r2SCAN ΔSCF predicts that an oxygen vacancy defect in tetragonal HfSiO4 (I41/amd) (charge +2, atom: Si with 4 O at 1.60 to 1.76 Å, 2.5 Å from the defect) (remark: such values missed their lab check; the frozen core may make Si's shifts 10 to 20% too large) has a Si 2p core-level shift relative to the perfect crystal of 0.98 eV, an initial-state Si 2p binding-energy shift with respect to the pristine crystal of 0.99 eV and a screening contribution to the Si 2p binding-energy shift with respect to the pristine crystal of -0.01 eV.
r2SCAN-D4//ωB97X-D3(BJ) gives the CoHF + F⁺ + 2e⁻ channel in the electron ionization of gas-phase CoHF2 (remark: not checked against measurements) a thermochemical threshold at 0 K of 21.73 eV.
r2SCAN with half a core hole gives an O atom (neighbours Ga at 1.85 Å (which has 4 O), Ga at 1.89 Å (4 O), Ga at 1.96 Å (5 O)) in amorphous In-Ga-Zn oxide (In:Ga:Zn = 1:3:2) (defect-free, quenched sample 4, 1 eV broadening, energy scale calibrated to ZnO's measured peak) (remark: such values missed their lab check; a learned potential made the glass) an oxygen K-edge photoabsorption onset (defined by σ reaching 0.25 Mb) of 533.04 eV, an O K-edge XAS centroid (528–548 eV) of 539.30 eV, an oxygen K-edge absorption peak energy (1st of 2 peaks) of 537.6 eV and an energy position of oxygen K-edge XANES peak 2 of 2 of 539.8 eV.
HSE06 on r2SCAN+rVV10 geometries predicts that wurtzite AlN doped with Ca on 18.8% of cation sites and charge-compensated by vacancies on 6.25% of the N sites (cell and ions relaxed to zero stress, single Al39Ca9N45 SQS cell) (remark: this method missed its lab check) has a calculated E_gap (counting any defect levels) of 1.72 eV.